Computed values

Ge–O bond-breaking reaction Ge(OH)F₂-OSiH₃ + F⁻ in water (SiGe oxide cluster model), explicit solvation by 3 further H2O, 1 mol dm⁻³ etchant, by an associative mechanism; ωB97M-V/C-PCM//B3LYP-D4 (remark: this method missed its lab check); Gibbs free energy of the fourth intermediate (adduct) relative to the separated reactants at 25 °C -34.9 kJ/mol; free-energy difference at 25 °C (fifth transition state, with Ge–O cleavage, minus separated reactants) -26.7 kJ/mol; product-complex free energy at 25 °C, referenced to the free reactants -42.4 kJ/mol